Calculated properties

[MS0] GaRh3Sc2 (P-3m1), neutral Rh vacancy (VRh) (next to 3 Ga and 5 Sc), 36 atoms/cell: DOS within ~0.4 eV of EF = 0.311 states/eV per atom
[LDA] (010) Ru5V7 surface (Cmmm), 6.3 Å thick film: work function φ = 5.00 eV
[PBEsol] α-O2Te (P41212), P substituting for Te (PTe), 1/8 substitution (remark: doubtful): calculated HOMO-LUMO gap = 0.021 eV
[HISS] LiCN4H2O, B substituting for C (BC) in a sheet, 1/4 substitution: calculated widest DOS gap near the Fermi level EF = 2.869 eV, calculated HOMO-LUMO gap = 2.273 eV, net spin magnetisation per cell = 1 Bohr magnetons, maximum local spin moment = 0.097 Bohr magnetons
[PBEsol] C3CrNTi3 (Cm), neutral C vacancy (VC) (site 1 of 3), 32 atoms/cell: DOS within ~0.4 eV of EF = 0.383 states/eV per atom, spin polarization near EF = 1.50 %, net spin magnetisation per cell = 0.221 Bohr magnetons, maximum local spin moment = 1.598 Bohr magnetons
[HSE06] LaCmCl6 (P-6): volume = 26.1 Å³ per atom
[PET-OMat-S (machine-learned potential)] Cs2KRhF6 (Fm-3m), Na substituting for K, 1 in 4: energy of substitution = 0.37 eV
[MS-B86bl] TiAuAl (P-6m2), (11-20) surface, 6.5 Å film: DOS within ~0.2 eV of EF = 1.063 states/eV per atom
[PBEsol] HfN2Sc (P4/mmm), Pb substituting for Hf (PbHf), 1/8 substitution: DOS within ~0.4 eV of EF = 0.195 states/eV per atom
[WC] Cs4SSe (R-3m), Te substituting for S (TeS), 1/4 substitution (remark: doubtful: it includes the strain energy of another functional's geometry): energy of substitution = 0.25 eV
[r2SCAN+rVV10] B2 PdAl (Pm-3m), Co substituting for Al, 1 in 16 (remark: doubtful): energy of substitution = 1.47 eV
[PBEsol] Ge6Ni6Ti (P6/mmm): DOS within ~0.4 eV of EF = 0.637 states/eV per atom, spin polarization near EF = -0.81 %, Hill-averaged shear modulus GH = 77.82 GPa, Hill-averaged Young's modulus = 202.8 GPa, elastic stiffness coefficient c11 = 251.5 GPa, elastic stiffness coefficient c12 = 117.2 GPa
[PBEsol] Sr2CoNbO6 (Fm-3m), neutral Sr vacancy, 40-atom cell, from the pure elements (remark: doubtful): formation energy E_f = 6.99 eV
[rVV10] FeNiSe4 (C2/m), nanosheet, 2 ML: cleaving energy = 0.64 J m-2
[PET-OMat-S (machine-learned potential)] PSi3Te4Y8 (R-3m), neutral Te-on-Si antisite (TeSi), 32-atom host supercell, chemical potentials taken from the elemental phases: formation energy E_f = -1.25 eV
[r2SCAN] Mo3W (Fm-3m): volume = 15.7 Å³ per atom
[rVV10] BrCoSe (C2/m), nanosheet, 4 ML (remark: doubtful): electron band mass = 0.40 m_0
[r2SCAN] NiPt3W (C2/c): a-axis lattice constant = 4.703 Å, length of lattice vector b = 13.81 Å, unit-cell edge length c = 4.688 Å, density ρ = 19.13 g/cm3, avg. NN distance rNN = 2.686 Å, β angle of the conventional unit cell = 109.2 °
[r2SCAN] CdTe3Zn2 (Imm2): hole effective mass (harmonic mean over directions) = 0.252 m_0
[HSE06] Mg2Pb2SnS5 (R-3m), (11-20) surface, 7.9 Å film: conduction band minimum below the vacuum level = 3.06 eV
[r2SCAN] (010) AgK2S4V surface (Fddd), 12.8 Å thick film: calculated minimum vertical band gap = 1.132 eV
[AM05] tavorite CoFLiO4S, Mn substituting for Co (MnCo) (site 1 of 2), 1/4 substitution (remark: doubtful: it includes the strain energy of another functional's geometry): energy of substitution = -1.88 eV
[PBEsol+D3(BJ)+SOC] (100) AsAuSn surface (C2), 16.7 Å thick film (remark: doubtful: it includes the strain energy of another functional's geometry): surface energy = 0.72 J m-2
[RS-DDH] NaBi2TaO6 (R3), neutral O vacancy (2-fold site), 40-atom cell: calculated widest DOS gap near the Fermi level EF = 2.404 eV, calculated HOMO-LUMO gap = 2.404 eV
[PET-OMat-S (machine-learned potential)] GeMn2Nb (Ama2): compression modulus = 118 GPa
[MACE-MPA-0 (machine-learned potential)] CoFe6 (R-3): volume = 11.8 Å³ per atom
[vdW-DF-C09] Ba3MnO9Ti2 (P-3m1), neutral Mn-on-Ti antisite (MnTi), 45-atom host supercell, chemical potentials taken from the elemental phases (remark: doubtful: it includes the strain energy of another functional's geometry): formation energy E_f = 5.15 eV
[r2SCAN] (100) Co3Pd2Pt surface (C2/m), 21.9 Å thick film: total magnetic moment per atom = 1.18 Bohr magnetons per atom
[r2SCAN+D3(BJ)] BaBi4Br2O6 (I4/mmm), neutral O self-interstitial (O_i), 26 atoms/cell: DOS within ~0.4 eV of EF = 0.156 states/eV per atom
[HSE06] CuRu3Ta2Ti2 (R3m) (remark: doubtful: it includes the strain energy of another functional's geometry): formation energy per atom = -0.55 eV atom⁻¹
[r2SCAN-L] Ca4Fe4P4CN3 (I4mm): volume = 13.6 Å³ per atom
[HSE06] (001) CoIr8Rh2 surface (C2/m), 11.6 Å thick film (remark: doubtful: it includes the strain energy of another functional's geometry): surface energy = 3.05 J m-2